Within DFT-PBE, the (10-10) surface of TiMoC2 (R-3m) (5.3 Å film) is found to have a surface energy σ of 3.1 J m-2. The (11-20) surface of YNbN2S (P-6m2) (3.6 Å film) was studied in PET-OMat-S (machine-learned potential), where its surface energy σ equals 0.7 J m-2. Lu (10$\bar{1}$0) (P6$_{3}$/mmc) (15.2 Å thick film) was studied in DFT-PBE, where its surface energy σ equals 1.1 J m-2. Within DFT-r2SCAN, Zn$_{4}$Mg$_{2}$S$_{3}$Te$_{3}$ (010) (Cm) (6.2 Å thick film) is found to have a surface energy σ of 0.3 J m-2. Within DFT-PBEsol, ZrHfO$_{4}$ (010) (P2$_{1}$/m) (7.2 Å thick film) (remark: doubtful: it includes the strain energy of another functional's geometry) is found to have a surface energy σ of 1.1 J m-2. Within DFT-PBE, the (001) surface of reidite (ZrSiO$_{4}$) (I4$_{1}$/a) (5.3 Å thick film) is found to have a surface energy σ of 0.8 J m-2. Within SevenNet-l3i5 (machine-learned potential), HfO$_{2}$ (100) (P4$_{2}$/nmc) (10.7 Å thick film) is found to have a surface energy σ of 1.0 J m-2. CuAu-type InMg (110) (6.9 Å thick film) was studied in DFT (LDA), where its surface energy σ equals 0.7 J m-2. Within DFT-PBE, TiTaC$_{2}$ (110) (P4/mmm) (4.4 Å thick film) is found to have a surface energy σ of 1.8 J m-2. Within PET-OMAD-S+D3(BJ) (machine-learned potential), Al$_{3}$Ga$_{2}$P$_{2}$As$_{3}$ (100) (Imm2) (4.0 Å thick film) is found to have a surface energy σ of 0.9 J m-2. Within PET-OMat-S (machine-learned potential), marcasite-type FeP$_{2}$ (010) (14.1 Å thick film) is found to have a surface energy σ of 1.7 J m-2. Within PET-OMat-S (machine-learned potential), NiPtSi$_{2}$ (010) (Pmc2$_{1}$) (5.9 Å thick film) is found to have a surface energy σ of 1.8 J m-2. The (11-20) surface of TiAl (P-6m2) (8.5 Å film) was studied in DFT-PBE (remark: doubtful: it includes the strain energy of another functional's geometry), where its surface energy σ equals 1.5 J m-2. Within DFT-r2SCAN, Hf$_{2}$LaKO$_{6}$ (100) (Imm2) (8.8 Å thick film) (remark: doubtful: it includes the strain energy of another functional's geometry) is found to have a surface energy σ of 1.4 J m-2. hexagonal La$_{2}$O$_{3}$ (0001) (P$\bar{3}$m1) (12.4 Å thick film) was studied in SevenNet-0 (machine-learned potential), where its surface energy σ equals 0.7 J m-2. PdCo (100) (Pmmn) (5.3 Å thick film) was studied in DFT (LDA) (remark: doubtful: it includes the strain energy of another functional's geometry), where its surface energy σ equals 2.6 J m-2.